{"formula": "Sr₂N₂Cl", "sg": "C2/c", "xc": "r2SCAN+D3(BJ)-ATM", "DOS within ~0.4 eV of EF [states/eV per atom]": 0.380}
{"formula": "SrLa₂InN", "sg": "P4/mmm", "xc": "HISS", "DOS within ~0.4 eV of EF [states/eV per atom]": 0.333}
{"formula": "NaSe", "sg": "P63/mmc", "case": "on the lattice of NaS", "xc": "DFT (PBEsol)", "DOS within ~0.4 eV of EF [states/eV per atom]": 0.349}
{"formula": "Rh₂Ni₄AlGe₅", "sg": "I4/mmm", "xc": "optB88-vdW", "DOS within ~0.4 eV of EF [states/eV per atom]": 0.564}